Simulation summary

cubic HfMnCo2 intermetallic in Fm-3m by DFT-r2SCAN -> N_5d(E_F) of Hf in states/(eV·Hf atom) 0.38, N_3d(E_F) of Mn in states/(eV·Mn atom) 0.22, N_3d(E_F) of Co in states/(eV·Co atom) 0.18
rhombohedral Y2MnAl3 intermetallic in R-3m by DFT-r2SCAN -> N_4d(E_F) of Y in states/(eV·Y atom) 0.77, N_3d(E_F) of Mn in states/(eV·Mn atom) 0.44, N_3p(E_F) of Al in states/(eV·Al atom) 0.23
C14 Os2Ce by DFT-r2SCAN -> N_5d(E_F) of Ce in states/(eV·Ce atom) 0.40, N_4f(E_F) of Ce in states/(eV·Ce atom) 1.09, N_5d(E_F) of Os in states/(eV·Os atom) 0.69
triclinic Pd5Pt5Au2 intermetallic in P-1 by DFT-r2SCAN -> N_4d(E_F) of Pd in states/(eV·Pd atom) 1.33, N_5d(E_F) of Pt in states/(eV·Pt atom) 1.61, N_5d(E_F) of Au in states/(eV·Au atom) 0.42
monoclinic SrPd2Sn2 intermetallic in P21/m by DFT-r2SCAN -> N_4d(E_F) of Sr in states/(eV·Sr atom) 0.45, N_4d(E_F) of Pd in states/(eV·Pd atom) 0.26, N_5s(E_F) of Sn in states/(eV·Sn atom) 0.059, N_5p(E_F) of Sn in states/(eV·Sn atom) 0.57
orthorhombic calcium manganese aluminum selenide (Ca2MnAlSe5) in Cmc21 by DFT-r2SCAN -> N_3d(E_F) of Ca in states/(eV·Ca atom) 0.028, N_3d(E_F) of Mn in states/(eV·Mn atom) 0.35, N_3p(E_F) of Al in states/(eV·Al atom) 0.015, N_4p(E_F) of Se in states/(eV·Se atom) 0.24
orthorhombic Sc8IrAl2 intermetallic in Immm by DFT-r2SCAN -> N_3d(E_F) of Sc in states/(eV·Sc atom) 0.89, N_5d(E_F) of Ir in states/(eV·Ir atom) 0.11, N_3p(E_F) of Al in states/(eV·Al atom) 0.19
Y2Ge in P-62m by DFT-r2SCAN -> N_4d(E_F) of Y in states/(eV·Y atom) 0.39, N_4s(E_F) of Ge in states/(eV·Ge atom) 0.010, N_4p(E_F) of Ge in states/(eV·Ge atom) 0.13
tetragonal scandium iron palladium carbide (Sc2FePdC) in P4/mmm by DFT-r2SCAN -> N_3d(E_F) of Sc in states/(eV·Sc atom) 0.78, N_3d(E_F) of Fe in states/(eV·Fe atom) 0.73, N_4d(E_F) of Pd in states/(eV·Pd atom) 0.19, N_2p(E_F) of C in states/(eV·C atom) 0.13
orthorhombic erbium osmium boride (ErOsB4) in Pbam by DFT-r2SCAN -> N_5d(E_F) of Er in states/(eV·Er atom) 0.14, N_5d(E_F) of Os in states/(eV·Os atom) 0.35, N_2p(E_F) of B in states/(eV·B atom) 0.072
orthorhombic MgAu3Zn2 intermetallic in Cmmm by DFT-r2SCAN -> N_5d(E_F) of Au in states/(eV·Au atom) 0.047, N_3d(E_F) of Zn in states/(eV·Zn atom) 0.004
Ti5WIr4 in P4/mmm by DFT-r2SCAN -> N_3d(E_F) of Ti in states/(eV·Ti atom) 0.79, N_5d(E_F) of W in states/(eV·W atom) 0.60, N_5d(E_F) of Ir in states/(eV·Ir atom) 0.71
cubic CaAg4In intermetallic in F-43m by DFT-r2SCAN -> N_3d(E_F) of Ca in states/(eV·Ca atom) 0.31, N_4d(E_F) of Ag in states/(eV·Ag atom) 0.042, N_5s(E_F) of In in states/(eV·In atom) 0.066, N_5p(E_F) of In in states/(eV·In atom) 0.99
orthorhombic Sr3AgAl4 intermetallic in Pmmn by DFT-r2SCAN -> N_4d(E_F) of Sr in states/(eV·Sr atom) 0.35, N_4d(E_F) of Ag in states/(eV·Ag atom) 0.080, N_3p(E_F) of Al in states/(eV·Al atom) 0.47
triclinic nickel palladium telluride (NiPdTe2) in P-1 by DFT-r2SCAN -> N_3d(E_F) of Ni in states/(eV·Ni atom) 0.52, N_4d(E_F) of Pd in states/(eV·Pd atom) 0.30, N_5s(E_F) of Te in states/(eV·Te atom) 0.027, N_5p(E_F) of Te in states/(eV·Te atom) 0.45
cubic Ti2IrAl intermetallic in F-43m by DFT-r2SCAN -> N_3d(E_F) of Ti in states/(eV·Ti atom) 0.83, N_5d(E_F) of Ir in states/(eV·Ir atom) 0.34, N_3p(E_F) of Al in states/(eV·Al atom) 0.062
tetragonal CoPt9In2 intermetallic in P4/mmm by DFT-r2SCAN -> N_3d(E_F) of Co in states/(eV·Co atom) 0.54, N_5d(E_F) of Pt in states/(eV·Pt atom) 0.82, N_5s(E_F) of In in states/(eV·In atom) 0.11, N_5p(E_F) of In in states/(eV·In atom) 0.085
Mg5PdAg6 in Immm by DFT-r2SCAN -> N_4d(E_F) of Pd in states/(eV·Pd atom) 0.17, N_4d(E_F) of Ag in states/(eV·Ag atom) 0.029
BiSn3Se6 in P21/m by r²SCAN+rVV10 -> N_6s(E_F) of Bi in states/(eV·Bi atom) 0.007, N_6p(E_F) of Bi in states/(eV·Bi atom) 0.20, N_5s(E_F) of Sn in states/(eV·Sn atom) 0.14, N_5p(E_F) of Sn in states/(eV·Sn atom) 0.038, N_4p(E_F) of Se in states/(eV·Se atom) 0.14
orthorhombic MgMn3Rh4 intermetallic in Pmmm by DFT-r2SCAN -> N_3d(E_F) of Mn in states/(eV·Mn atom) 0.58, N_4d(E_F) of Rh in states/(eV·Rh atom) 0.81
rhombohedral CaNi2Cu intermetallic in R3m by DFT-r2SCAN -> N_3d(E_F) of Ca in states/(eV·Ca atom) 0.14, N_3d(E_F) of Ni in states/(eV·Ni atom) 0.64, N_3d(E_F) of Cu in states/(eV·Cu atom) 0.12
tetragonal Y2Rh3PdGa4 intermetallic in P-4m2 by DFT-r2SCAN -> N_4d(E_F) of Y in states/(eV·Y atom) 0.68, N_4d(E_F) of Rh in states/(eV·Rh atom) 0.44, N_4d(E_F) of Pd in states/(eV·Pd atom) 0.13, N_4s(E_F) of Ga in states/(eV·Ga atom) 0.048, N_4p(E_F) of Ga in states/(eV·Ga atom) 0.41
tetragonal CuLaAsO in P4/nmm by DFT-r2SCAN -> N_5d(E_F) of La in states/(eV·La atom) 0.10, N_4f(E_F) of La in states/(eV·La atom) 0.045, N_3d(E_F) of Cu in states/(eV·Cu atom) 0.33, N_4s(E_F) of As in states/(eV·As atom) 0.014, N_4p(E_F) of As in states/(eV·As atom) 0.89, N_2p(E_F) of O in states/(eV·O atom) 0.038
hexagonal niobium phosphide (Nb12P7) in P-6 by DFT-r2SCAN -> N_4d(E_F) of Nb in states/(eV·Nb atom) 0.42, N_3p(E_F) of P in states/(eV·P atom) 0.087